Calculated properties

At the HSE06 (partly with r2SCAN force constants) + T-matrix and Boltzmann transport level, the point defect Cl_{i} in zinc-blende GaAs (charge +1, no free-carrier scattering, 1e20 defects/cm³) (remark: the same calculation in r2SCAN missed its lab check on dopants that give free carriers; the defect's scattering is probably a little low; from a small supercell, whose images affect the defect strongly; rough, as an atom is too loosely held to be harmonic) shows a mean defect-induced phonon scattering rate at 0.5 THz of 0.029 ns⁻¹, a mean defect-induced phonon scattering rate at 1 THz of 2.2 ns⁻¹, a mean defect-induced phonon scattering rate at 1.5 THz of 15 ns⁻¹, a mean defect-induced phonon scattering rate at 2 THz of 59 ns⁻¹, a mean defect-induced phonon scattering rate at 3 THz of 60 ns⁻¹ and a mean defect-induced phonon scattering rate at 4 THz of 29 ns⁻¹.
At the HSE06 (partly with r2SCAN force constants) + T-matrix and Boltzmann transport level, W on Si's site in zinc-blende GeSi [F-43m] (ordered model, charge -1, 1 unpaired electron, no free-carrier scattering, 1e20 defects/cm³) (remark: the same calculation in r2SCAN missed its lab check on dopants that give free carriers; leaves out scattering by the defect's spin or reorientation; from a small supercell, whose images affect the defect strongly; the real, disordered material conducts heat much less well; the force constants are rough) shows a mean defect-induced phonon scattering rate at 0.5 THz of 0.11 ns⁻¹, a mean defect-induced phonon scattering rate at 1 THz of 1.9 ns⁻¹, a mean defect-induced phonon scattering rate at 1.5 THz of 15 ns⁻¹, a mean defect-induced phonon scattering rate at 2 THz of 190 ns⁻¹, a mean defect-induced phonon scattering rate at 3 THz of 140 ns⁻¹ and a mean defect-induced phonon scattering rate at 4 THz of 74 ns⁻¹.
According to HSE06 (partly with r2SCAN force constants) + T-matrix and Boltzmann transport, the point defect P_{Te} in zinc telluride (ZnTe) [F-43m, cubic] (charge -1, no free-carrier scattering, 1e20 defects/cm³) (remark: the same calculation in r2SCAN missed its lab check on dopants that give free carriers; the defect's scattering is probably a little low) has a mean defect-induced phonon scattering rate at 0.5 THz of 0.067 ns⁻¹, a mean defect-induced phonon scattering rate at 1 THz of 1.4 ns⁻¹, a mean defect-induced phonon scattering rate at 1.5 THz of 12 ns⁻¹ and a mean defect-induced phonon scattering rate at 2 THz of 51 ns⁻¹.